Q: What does DFT-PBEsol give for Al2Mo2AgCu3 in P4mm?
A: The volume is 13.8 Å³ per atom.

Q: What does DFT-PBEsol give for RhAuCd₂In₂ in P4/mmm, no. 123?
A: The volume is 21.7 Å³ per atom.

Task: estimate the MACE-MPA-0 (machine-learned potential) result for Pt₄NiHg in P4/mmm, no. 123.
Answer: volume 15.7 Å³ per atom

Task: estimate the DFT-r2SCAN result for Ir₄HgGa₃ in P4/mmm, no. 123.
Answer: volume 14.8 Å³ per atom

Task: estimate the MACE-MPA-0 (machine-learned potential) result for Mg2SnO3 in P2/m.
Answer: volume 12.5 Å³ per atom

Q: What does HSE12s give for NbRu₅CoAl₅ in I4̄m2, no. 119 (at 6 GPa)?
A: The volume is 12.8 Å³ per atom.

Task: estimate the PBEsol+SOC result for Ca₂PdAu₃In₂ in P3m1, no. 156 (at 4 GPa).
Answer: volume 20.2 Å³ per atom

Task: estimate the DFT-PBEsol result for ZrCo₂Al in P4/mmm, no. 123 (P4/mmm order with 67% unlike pairs).
Answer: volume 13.5 Å³ per atom

Task: estimate the DFT-PBEsol result for Cu4ZnCdGe2S2Se6 in Cm (at 3 GPa).
Answer: volume 20.5 Å³ per atom

Q: What does vdW-DF2 give for vanadium aluminum carbide MAX phase (-0.8% biaxial strain in the (11-20) plane)?
A: The volume is 12.4 Å³ per atom.

Q: What does PET-OMat-S (machine-learned potential) give for Ti₂NbTe₄ in C2/m, no. 12 (+1.5% biaxial strain in the (001) plane)?
A: The volume is 25.0 Å³ per atom.

Q: What does MACE-MPA-0 (machine-learned potential) give for Pt₂Ge₃Se₅ in R3̄m, no. 166 (at 6 GPa)?
A: The volume is 19.5 Å³ per atom.

Task: estimate the PET-OMat-S (machine-learned potential) result for Sc₄Zr₂Al₂SiC in I4/mmm, no. 139 (-2.4% uniaxial strain along [100]).
Answer: volume 20.8 Å³ per atom

Q: What does MACE-MPA-0 (machine-learned potential) give for Co8InSiAl6 in Fmmm?
A: The volume is 11.9 Å³ per atom.

Q: What does SevenNet-l3i5 (machine-learned potential) give for Ba3La3LuO9 in R3?
A: The volume is 19.3 Å³ per atom.

Task: estimate the DFT-PBEsol result for Ru₅Co in Cmmm, no. 65.
Answer: volume 12.8 Å³ per atom